{"compound": "rhombohedral ordered In0.5Al0.5As", "space_group": "#160", "system": "arsenic vacancy defect, site 3a: 0 0 0.62", "method": "r²SCAN+rVV10 with HSE06 band edges", "ZPL (h⁺ capture at q = -1) [eV]": 0.77, "reorganisation energy λ for hole capture by a centre of charge -1 [eV]": 0.37, "average phonon energy for hole capture in charge state -1 [meV]": 13, "S (Huang–Rhys, lower bound) for h⁺ capture at q = -1": 29.7, "crossing-point barrier for nonradiative multiphonon hole capture by the center in charge state -1 [eV]": 0.11, "E_em (radiative h⁺ capture, initial charge -1) [eV]": 0.40}
{"compound": "hexagonal LaPt5(10-11) slab", "space_group": "#191", "system": "top layer half a plane of Pt, then Pt and LaPt2", "method": "r2SCAN", "specific surface energy [J m-2]": 1.84}
{"compound": "MgZn2-type SmRu2(0001) slab", "system": "top layer Ru, then Sm and, on the other side, top layer Sm, then 3 Ru", "method": "r2SCAN", "mean specific surface energy [J m-2]": 1.75, "average isotropic surface stress (positive = tensile) [N/m]": 2.0}
{"compound": "Sr2Sn", "space_group": "Pnma", "system": "(100) surface, ending in Sr over Sr, from the bulk band edges", "method": "r2SCAN", "ionisation energy [eV]": 2.27}
{"compound": "HfS3", "space_group": "P21/m", "system": "N on S's site, site 2e at 0.62 0.25 0.83", "method": "r²SCAN+rVV10 with HSE06 band edges", "ZPL (h⁺ capture at q = -1) [eV]": 1.22, "reorganisation energy λ for hole capture by a centre of charge -1 [eV]": 0.51, "average phonon energy for hole capture in charge state -1 [meV]": 34, "S (Huang–Rhys, lower bound) for h⁺ capture at q = -1": 14.8, "crossing-point barrier for nonradiative multiphonon hole capture by the center in charge state -1 [eV]": 0.25, "E_em (radiative h⁺ capture, initial charge -1) [eV]": 0.71}
{"compound": "GdNiP", "space_group": "P63/mmc", "system": "(10-10) surface, ending in half a plane of Gd over NiP", "method": "r2SCAN", "sphere-integrated magnetic moment of the topmost gadolinium atoms [μB]": 7.13}
{"compound": "monoclinic BiRuO4(11-1) slab", "space_group": "#15", "system": "top layer O, then half a plane of Bi and O, from the bulk band edges", "method": "HSE06", "E_vac − E_CBM [eV]": 4.48}
{"compound": "orthorhombic MgGeN2", "system": "nitrogen on the germanium site, growth conditions most conducive to defect formation", "method": "r²SCAN with HSE06 band edges", "formation energy (E_F = E_g/2) [eV]": 8.22}
{"compound": "hexagonal BaIn2P2(10-10) slab", "space_group": "#194", "system": "top layer In (out of InP), then P (out of InP) and Ba", "method": "r²SCAN+rVV10", "azimuthally averaged tensile surface stress [N/m]": 0.3}
{"compound": "monoclinic BaSi7N10", "space_group": "#7", "system": "hydrogen at an interstitial site", "method": "r²SCAN with HSE06 band edges", "(+1/-1) defect level above the top of the valence band [eV]": 3.08, "(+1/-1) defect level below the bottom of the conduction band [eV]": 2.19}
{"compound": "zinc-blende Si0.5Ge0.5", "system": "phosphorus-phosphorus pair (P_Ge–P_Ge), modeled as an ordered alloy", "method": "HSE06", "remark": "P_Ge–P_Ge can rearrange into a lower defect", "M_tot (q = +2) [μB]": 0, "M_tot (q = +1) [μB]": 1}
{"compound": "C15 ZrFe2", "space_group": "Fd-3m", "system": "Fe and Zr on each other's sites, charge: 0", "method": "r2SCAN", "antisite pair formation energy (nearby sites) [eV]": 1.95}
{"compound": "hexagonal BN", "system": "nitrogen-vacancy pair (N_B–Vac_B)", "method": "HSE06", "remark": "N_B–v_B(+2) may not be converged", "(+2/+1) defect level above the top of the valence band [eV]": 1.16, "(+2/+1) defect level below the bottom of the conduction band [eV]": 4.39}
{"compound": "zinc-blende CdS", "space_group": "F-43m", "system": "S vacancy, in the growth that favours it most", "method": "r²SCAN with HSE06 band edges", "ΔE_f(q = +2) with the Fermi energy at the VBM [eV]": -1.21, "ΔE_f(q = +1) with the Fermi energy at the VBM [eV]": 0.56, "ΔE_f(q = 0) with the Fermi energy at the VBM [eV]": 1.39, "ΔE_f(q = -1) with the Fermi energy at the VBM [eV]": 4.00}
{"compound": "In2O3", "space_group": "Ia-3", "system": "W migration by the interstitial mechanism, bixbyite, charge +6", "method": "HSE06", "remark": "r2SCAN's barrier changed by -1.14 eV from the smaller supercell to the larger, so it may not be converged in the cell's size; In r2SCAN a form with the displaced host atom further from the guest, or the host further rearranged, lies up to 1.2 eV below the lowest compact form", "E_mig for 3D diffusion [eV]": 1.93}
{"compound": "orthorhombic Ba3BPS7(102) slab", "space_group": "#62", "system": "top layer 2 S, then Ba2S2", "method": "r²SCAN+rVV10", "calculated surface electronic gap [eV]": 1.16}
{"compound": "orthorhombic Fe2AlB2", "space_group": "#65", "system": "migration of the boron vacancy, path: the easiest", "method": "r²SCAN on a learned potential's paths", "E_mig [eV]": 0.44}
{"compound": "Hf7ZrO16", "space_group": "P1", "system": "(110) surface, ending in 4 O over 2 O and 2 Hf, from the bulk band edges", "method": "r2SCAN", "ionisation energy [eV]": 6.32}
{"compound": "triclinic Ag6Mo10O33", "space_group": "#2", "system": "hydrogen at an interstitial site, equilibrated with the crystal's decomposition phases", "method": "r²SCAN with HSE06 band edges", "remark": "further charges may be stable", "ΔE_f(q = +1) with the Fermi energy at the VBM [eV]": -1.34, "ΔE_f(q = 0) with the Fermi energy at the VBM [eV]": 0.69}
{"compound": "rhombohedral Sr6YRh(BO3)6", "space_group": "#148", "system": "lithium substituting for strontium", "method": "r²SCAN with HSE06 band edges", "remark": "further charges may be stable", "number of unpaired electrons (q = 0)": 1, "number of unpaired electrons (q = -1)": 0.00}
{"compound": "orthorhombic YNiPb(001) slab", "space_group": "#62", "system": "top layer Y, then NiPb", "method": "r2SCAN", "vertical relaxation of surface yttrium (negative towards the centre of the slab) [Å]": -0.36}
{"compound": "monoclinic Mg2HgTe3(33-1) slab", "space_group": "#9", "system": "top layer Mg2HgTe3, then Mg2HgTe3, from the bulk band edges", "method": "r²SCAN+rVV10", "E_vac − E_CBM [eV]": 4.03}
{"compound": "paramelaconite (Cu4O3)", "method": "r2SCAN", "net magnetization [μB/atom]": 0.00}
{"compound": "Sc4SeS3", "space_group": "Cmmm", "system": "(201) surface, ending in Sc over Sc2SeS3", "method": "r2SCAN", "specific surface energy [J m-2]": 0.61}
{"compound": "monoclinic CuNiFe4O8(100) slab", "space_group": "#12", "system": "top layer half a plane of Fe2O2, then O, from the bulk band edges", "method": "r²SCAN+U", "E_vac − E_CBM [eV]": 6.36}
{"compound": "tetragonal Ce2Pt2In(201) slab", "space_group": "#127", "system": "top layer Pt, then Ce", "method": "r2SCAN", "specific surface energy [J m-2]": 0.97}
{"compound": "4H-SiC", "system": "nitrogen-fluorine pair (N_C–F_i)", "method": "r2SCAN", "metastable (+2/+1) defect level above the top of the valence band [eV]": 0.78}
{"compound": "monoclinic Ag2Cu2Cl5", "space_group": "#11", "method": "r²SCAN+rVV10", "E_exf per unit area [meV Å⁻²]": 19.3, "exfoliation energy per atom [meV per atom]": 49, "monolayer ionization energy [eV]": 6.44, "monolayer EA [eV]": 6.05}
{"compound": "Zr2InN", "space_group": "P63/mmc", "method": "r2SCAN", "ΔE_f [eV/atom]": -1.22}
{"compound": "diamond cubic Si", "space_group": "Fd-3m", "system": "Pt on Si's site next to interstitial F", "method": "r2SCAN", "(+1/0) defect level above the top of the valence band [eV]": 0.45, "(0/-1) defect level above the top of the valence band [eV]": 0.52}
{"compound": "monoclinic Cu2HgSiTe3S", "space_group": "#8", "system": "magnesium substituting for copper", "method": "r²SCAN+rVV10 with HSE06 band edges", "(+1/0) defect level above the top of the valence band [eV]": 0.78, "(+1/0) defect level below the bottom of the conduction band [eV]": 0.01}
{"compound": "MgHgO2", "space_group": "R-3m", "system": "interstitial Hg", "method": "r²SCAN with HSE06 band edges", "ZPL (h⁺ capture at q = +1) [eV]": 1.99, "reorganisation energy λ for hole capture by a centre of charge +1 [eV]": 0.59, "average phonon energy for hole capture in charge state +1 [meV]": 44, "S (Huang–Rhys, lower bound) for h⁺ capture at q = +1": 13.4, "crossing-point barrier for nonradiative multiphonon hole capture by the center in charge state +1 [eV]": 0.83, "E_em (radiative h⁺ capture, initial charge +1) [eV]": 1.40}